* NbMo2Ni (R-3m): vdW-DF-cx (remark: doubtful: it includes the strain energy of another functional's geometry) formation energy 0.3 eV/atom
* Mg3HfTi2Pt6 (Cmmm): MACE-MPA-0 (machine-learned potential) (remark: doubtful: it relaxed to a cell whose proportions differ from the given one's by over 8%) shear modulus (Hill average) 36.34 GPa, Young's modulus (Hill average) 98.50 GPa, Poisson's ratio (Hill average) 0.355, longitudinal speed of sound in a polycrystal 3.552 km/s, transverse speed of sound in a polycrystal 1.683 km/s, elastic Debye temperature 222.1 K
* LaInCdTeSe2 (Pm, #6): DFT (PBEsol) mean electron effective mass 0.27 m_e
* anatase (TiO2), -1.5% axial strain in the [100] direction: hybrid DFT (HSE06) lattice constant c 9.690 Å, density 3.915 g/cm³, mean distance to the nearest neighbour 1.916 Å, shortest distance from O to its first shell of neighbours 1.907 Å, longest distance from O to its first shell of neighbours 2.007 Å, mean transverse strain 0.609 %; vs expt.: unstrained TiO2 (anatase, I41/amd): a = 3.78, c = 9.49 Å, density 3.9 g/cm³ (specific gravity)
* intermetallic CrPt2Cd (P4/mmm, #123), -1.2% axial strain in the [110] direction: DFT (r2SCAN) lattice constant a 2.836 Å, lattice constant c 7.773 Å, density 14.73 g/cm³, mean distance to the nearest neighbour 2.709 Å, shortest distance from Pt to its first shell of neighbours 2.666 Å, longest distance from Pt to its first shell of neighbours 2.922 Å
* Cd3Se2Te (P-3m1, #164): MVS computed band gap 0.0 eV
* intermetallic SrRu2Ga5 (Immm, #71), strained +3% in shear between [010] and [100]: hybrid DFT (HSE06) computed band gap 0.0 eV
* RuAgF6 (P-31c), at 5 GPa: DFT (r2SCAN) net magnetic moment 0.4 μB/atom
* InGaAl3P5 (R3m), +1.2% biaxial strain in the (0001) plane: DFT (LDA) mean electron effective mass 0.14 m_e
* CClN (I4mm, #107), P = 1.5 GPa: DFT (r2SCAN) computed band gap 5.5 eV
* ordered In2S1.5SeTe0.5 (Cm, #8): rev-vdW-DF2 lattice constant a 6.914 Å, lattice constant b 3.906 Å, lattice constant c 18.88 Å, density 5.478 g/cm³, mean distance to the nearest neighbour 2.635 Å, β of the conventional cell 90.04 °
* Ni9Al2Si (nickel aluminum silicide) (P4/mmm, #123), P = 6 GPa: DFT (r2SCAN) volume 10 Å³/atom